According to MACE-MPA-0 (machine-learned potential), a neutral In vacancy (V(In)) in ordered CuIn₀.₅Al₀.₅O₂ (C2/m, no. 12) (biaxial ε∥ = -0.5%, (001) plane in the ordered lattice's basis, cell size 32 atoms, μi at pure-element values) has a formation energy of 3.10 eV.
At the SCAN level, a neutral C vacancy (site 2 of 2) in Nb4C3N (Fmm2) (24-atom cell, from the pure elements) (remark: doubtful: it includes the strain energy of another functional's geometry) shows a formation energy of 1.04 eV.
At the PBEsol level, a neutral O vacancy (V(O)) (site 1 of 3) in ordered Ge₀.₂₅Si₀.₇₅O₂ (Cmmm, no. 65) (24-site supercell, all Δμ = 0 relative to the elemental phases) shows a formation energy of 6.49 eV.
At the PET-OMat-S (machine-learned potential) level, a neutral Zr vacancy (V(Zr)) in MgZn2-type ZrRe₂ (in the rhenium-rich limit, using a cell of 36 atoms) shows a formation energy of 3.40 eV.
According to PBE+D3, the neutral Se self-interstitial (Seᵢ) in Bi₃Sb₃Se₄Te₅ (P1, no. 1) (30-site supercell, all Δμ = 0 relative to the elemental phases) (remark: doubtful: it includes the strain energy of another functional's geometry) has a formation energy of 0.76 eV.
At the r2SCAN level, a neutral Zn-on-Mg antisite in MgZn2O3 (P21) (24-atom cell, from the pure elements) shows a formation energy of 2.52 eV.
At the PET-MAD-S 1.6 (machine-learned potential) level, a neutral P interstitial in InP (I-4m2) (under -1.5% of biaxial strain in the (001) plane, 32-atom cell, P-rich) shows a formation energy of 2.91 eV.
According to PBE, neutral antisite In on the Ga sublattice (In(Ga)) in InGaAlP₃ (Imm2, no. 44) (30-site supercell, all Δμ = 0 relative to the elemental phases) has a formation energy of 0.39 eV.
According to PBE, a neutral C interstitial in TiNbGe4 (Amm2) (30-atom cell, from the pure elements) has a formation energy of 2.58 eV.
According to PBEsol, the neutral O self-interstitial (Oᵢ) in HfO₂ (Pbca, no. 61) (in the oxygen-rich limit, using a cell of 24 atoms) (remark: doubtful: it includes the strain energy of another functional's geometry) has a formation energy of 1.08 eV.
At the LDA level, a neutral C interstitial (Cᵢ) in α-Al (36-site supercell, all Δμ = 0 relative to the elemental phases) (remark: doubtful: it includes the strain energy of another functional's geometry) shows a formation energy of 1.35 eV.
According to LDA, a neutral H interstitial (Hᵢ) in Ti₅Ge₃ (P6₃/mcm, no. 193) (in the titanium-rich limit, using a cell of 32 atoms) has a formation energy of -0.89 eV.
At the LDA level, a neutral Ga vacancy (V(Ga)) in GaAlO₃ (R3c, no. 161) (40-site supercell, all Δμ = 0 relative to the elemental phases) (remark: doubtful: it includes the strain energy of another functional's geometry) shows a formation energy of 9.82 eV.
According to MACE-MPA-0 (machine-learned potential), neutral antisite Fe on the Co sublattice (Fe(Co)) in Fe₂Co (R32, no. 155) (in the iron-rich limit, using a cell of 24 atoms) has a formation energy of 0.43 eV.
According to r2SCAN, a neutral C vacancy (V(C)) (next to 2 Nb and 4 Ta) in TaNbCN (Pmm2, no. 25) (32-site supercell, all Δμ = 0 relative to the elemental phases) has a formation energy of 1.80 eV.
At the PBE level, a neutral Cu vacancy (V(Cu)) (site 3 of 3) in AuCuSn₂ (R3, no. 146) (24-site supercell, all Δμ = 0 relative to the elemental phases) shows a formation energy of 0.26 eV.